V(CO3)2 (vanadium(IV) carbonate) (space group P2_1/c, no. 14)
functional: r2SCAN+U
vibrational free energy (50 K): 113 meV/atom
vibrational free energy (100 K): 112 meV/atom
vibrational free energy (200 K): 105 meV/atom
vibrational free energy (298 K): 93 meV/atom
vibrational free energy (600 K): 29 meV/atom
vibrational free energy (1000 K): -105 meV/atom

chalcopyrite copper gallium sulfide (space group I-42d, no. 122), valence-band holes
functional: PBEsol on HSE06 bands + spin-orbit coupling
drift mobility at 300 K (a): 79 cm²/(V s)
drift mobility at 300 K (c): 130 cm²/(V s)

Hg3AsSe4Br (space group P6_3mc, no. 186)
functional: r2SCAN+rVV10
mean on site force constant (Hg): 73 N/m
mean on site force constant (As): 158 N/m
mean on site force constant (Se): 120 N/m
mean on site force constant (Br): 29 N/m

Mo2Si (space group I4/mcm, no. 140)
functional: DFT (r2SCAN)
highest phonon energy: 61 meV

Sr4BiSbO (space group I4mm, no. 107)
functional: r2SCAN+rVV10 and r2SCAN
mean longitudinal polar phonon: 23 meV

Na2TiCl4 (space group Pbam, no. 55), temp. 300 K
functional: r2SCAN+U
cubic forces at classical thermal displacements percent of harmonic: 26
four phonon percent of heat carrying phonons scattering: 18
tunnelling percent of conductivity: 24

Cs6AlSb3 (space group P2_1/m, no. 11)
functional: r2SCAN+rVV10
rms displacement along one axis at 0 K (Cs): 0.052 Å
rms displacement along one axis at 0 K (Al): 0.058 Å
rms displacement along one axis at 0 K (Sb): 0.047 Å

KYGeS4 (space group P2_1, no. 4)
functional: r2SCAN+rVV10 and r2SCAN
strongest Raman line: 380 cm-1
strongest Raman line percent of area: 18
strongest Raman line efficiency: 380 ×10⁻⁹ per cm per sr
total Raman efficiency: 2000 ×10⁻⁹ per cm per sr
mean electronic permittivity: 4.54

Ba3Al3P5 (space group R-3c, no. 167), valence-band holes
functional: hybrid DFT (HSE06)
highest power factor over relaxation time (300 K): 7.1 ×10¹⁰ W/(m K² s)
highest power factor over relaxation time (600 K): 8.5 ×10¹⁰ W/(m K² s)
highest power factor over relaxation time (900 K): 8.9 ×10¹⁰ W/(m K² s)

Ba7Cr(BO3)6 (space group P-1, no. 2)
functional: r2SCAN+U
mean on site force constant (Ba): 105 N/m
mean on site force constant (Cr): 378 N/m
mean on site force constant (B): 580 N/m
mean on site force constant (O): 279 N/m

La2MoO6 (space group I4_1/acd, no. 142), n-type conduction
functional: r2SCAN + spin-orbit coupling
Seebeck coefficient at 300 K (doping 1e+18 per cm³): -658 μV/K
Seebeck coefficient at 300 K (doping 1e+19 per cm³): -460 μV/K
Seebeck coefficient at 300 K (doping 1e+20 per cm³): -262 μV/K
Seebeck coefficient at 300 K (doping 1e+21 per cm³): -69 μV/K

trirutile-type Al2TeO6
functional: DFT (r2SCAN)
formation energy: -2.38 eV/atom

CoCr2Se3S (space group Cm, no. 8)
functional: r2SCAN and HSE06
highest polar longitudinal frequency: 346 cm-1

Dy2S3 (dysprosium(III) sulfide) (space group Pnma, no. 62)
functional: DFT (r2SCAN)
mean on site force constant (Dy): 130 N/m
mean on site force constant (S): 115 N/m

SrF4 (space group C2/m, no. 12), n-type conduction
functional: r2SCAN + spin-orbit coupling
remark: The electrons are so heavy that they may hop rather than move in bands, which the calculation assumes
Seebeck coefficient at 600 K (doping 1e+18 per cm³): -893 μV/K
Seebeck coefficient at 600 K (doping 1e+19 per cm³): -695 μV/K
Seebeck coefficient at 600 K (doping 1e+20 per cm³): -496 μV/K
Seebeck coefficient at 600 K (doping 1e+21 per cm³): -296 μV/K

NdBi2O4I (space group P4/mmm, no. 123)
functional: DFT (r2SCAN)
rms displacement at 298 K (I, c): 0.131 Å
rms displacement at 298 K (I, perpendicular to c): 0.114 Å

BaCa2PdO5 (space group Immm, no. 71)
functional: r2SCAN + spin-orbit coupling
remark: The undoped crystal's own electrons and holes change the coefficient by 10 μV/K or more up to 10²⁰ per cm³ at 300 K, up to 10²¹ at 600 K and up to 10²¹ at 900 K, and the second set's often at heavier doping and lower temperature too. Those values, of which some even have their sign reversed, hang on the overlap, and on giving electrons and holes the same relaxation time. r2SCAN can close a real gap. HSE06 gives these bands a gap of 1.29 eV
undoped Seebeck coefficient (300 K): -92 μV/K
undoped Seebeck coefficient (600 K): -136 μV/K
undoped Seebeck coefficient (900 K): -134 μV/K

CdGa4As4Se (space group R3m, no. 160)
functional: DFT (r2SCAN)
remark: signs depend on the cell's orientation
piezoelectric stress coefficient (e15): 0.06 C/m²
piezoelectric stress coefficient (e22): 0.12 C/m²
piezoelectric stress coefficient (e31): 0.03 C/m²
piezoelectric stress coefficient (e33): -0.16 C/m²

Li2CdSiS4 (space group Pmn21)
functional: DFT (r2SCAN)
static dielectric constant: 7.3

PbB4O7 (space group Pmn21)
functional: DFT (r2SCAN)
rms displacement along one axis at 0 K (Pb): 0.034 Å
rms displacement along one axis at 0 K (B): 0.048 Å
rms displacement along one axis at 0 K (O): 0.049 Å

Ag2CdI4 (space group I-42m)
functional: r2SCAN+rVV10
remark: without LO-TO splitting
highest zone-center phonon: 145 cm-1

Sc3TaO7 (space group Cmcm, no. 63)
functional: DFT (r2SCAN)
cohesive energy with spin-orbit coupling: 7.13 eV/atom

DyBi2O4I (space group P4/mmm, no. 123)
functional: DFT (r2SCAN)
static dielectric constant: 25.0

rhombohedral neodymium oxyfluoride
functional: DFT (r2SCAN)
rms displacement along one axis at 298 K (Nd): 0.064 Å
rms displacement along one axis at 298 K (O): 0.076 Å
rms displacement along one axis at 298 K (F): 0.090 Å